Simulation summary

rev-vdW-DF2 predicts that AlN (aluminium nitride) in F-43m has a frequency of the highest optical mode at Γ in the computed cell of 702.0 cm⁻¹.

EAM (force field) predicts that AgCu<sub>6</sub> in C2/m has a K<sub>0</sub> of 141 GPa.

DFT (PBE) gives the (110) surface of ZnTe in F-43m (17.5 Å film) an EA of 3.72 eV. Experiment gives ZnTe (cubic, F-43m) an electron affinity of 3.5 eV.

PW91 gives the (001) surface plane of rock salt indium(III) nitride in Fm-3m (9.3 Å thick layer) (remark: doubtful) a density of electronic states g(E) within roughly 0.2 eV on either side of the Fermi level of 0.064 states/eV per atom.

r2SCAN meta-GGA gives t-tellurium a calculated energy band gap of 0.49 eV. Measurements on it find a band gap of 0.33 eV (hexagonal).

DFT (PBEsol) gives the (10-10) surface of Nb2C in P-3m1 (8.1 Å film) a density of electronic states g(E) within roughly 0.2 eV on either side of the Fermi level of 0.879 states/eV per atom.

DFT (PBEsol) predicts that Hf<sub>2</sub>SnSiO<sub>8</sub> in I-4m2 has a calculated largest gap near E<sub>F</sub> of 3.249 eV and a calculated occupied-unoccupied gap of 3.249 eV.

RPBE gives the (110) surface plane of rock salt cadmium(II) selenide (16.0 Å thick layer) (remark: doubtful: it includes the strain energy of another functional's geometry) a surface energy per unit area of 0.37 J/m².

optB88-vdW predicts that a freestanding sheet of InAlSeTe in P3m1 (3-layer-thick film) (remark: doubtful) has an EA of 5.14 eV.

DFT (PBE) predicts that neutral Zn on the Cd site (ZnCd) (site 1 of 4) in Cd<sub>2</sub>ZnSeSTe in Pmm2 (24-atom host supercell, chemical potentials taken from the elemental phases) has an E<sub>f</sub> of -0.11 eV.

PET-MAD-S 1.6 (machine-learned potential) gives the (001) surface plane of orthorhombic platinum monosilicide in Pnma (5.9 Å thick layer) a surface energy per unit area of 1.53 J/m².

DFT (PBEsol) predicts that the (010) surface plane of GeSi<sub>4</sub>C in Cm (3.6 Å thick layer) has an average nearest-neighbour interatomic distance of 1.981 angstrom, a slab thickness between the outermost nuclei of 2.791 angstrom and a minimum atomic pair distance r<sub>min</sub> of 1.785 angstrom.